Q: What does r2SCAN+rVV10 give for LiAgCu2Br4 (#121)?
A: The mh (∥ ab) is 1.8 m_0 and the c-axis hole effective mass is 2.8 m_0.

Q: What does r2SCAN meta-GGA give for CaAu4Zn2 (#139)?
A: The calculated band gap with SOC is 0.00 eV.

Q: What does r2SCAN+rVV10 give for Y8Sn3BiTe4 (#166)?
A: The electric field gradient (EFG) Vzz at tin nuclei is 1.37 ×10²¹ V/m², the quadrupole asymmetry parameter for tin is 0.07, the electric field gradient (EFG) Vzz at bismuth nuclei is 4.34 ×10²¹ V/m², the quadrupole asymmetry parameter for bismuth is 0.00, the Bi quadrupolar coupling constant CQ (absolute value) is 44.3 MHz and the highest NQR transition frequency for Bi is 7.39 MHz.

Task: estimate the r2SCAN+U shifted to the HSE06 gap result for Mg2Ni2Ta2O9 (#165).
Answer: direct-transition absorption onset at α = 1 × 10⁴ cm⁻¹ 5.10 eV, calculated absorption edge offset above Eg 0.01 eV, direct-transition absorption onset at α = 10 × 10⁴ cm⁻¹ 5.47 eV, 589 nm absorption coefficient due to k-conserving transitions 0.00 per μm and theoretical maximum power conversion efficiency of a 0.5 μm thick solar cell from direct absorption 0.0 %